Formula	Case	Theory	Remark	Q_Bader of Al (ground state) [e]	Bader charge on Al in the core-hole state, including the charge of the hole [e]
pristine α-Al2O3(0001)	surface Al atom (bonded to 3 O, and to N of the adsorbate; 0.5 Å above the adsorbate-free surface's top heavy atom) beside intact adsorbed SiH2(NHtBu)2, adsorption density 0.73 nm⁻²	r2SCAN on r2SCAN+rVV10 geometries	partly dissociated, with a bond stretched by over 18%; a bond of the surface opens	2.46	2.92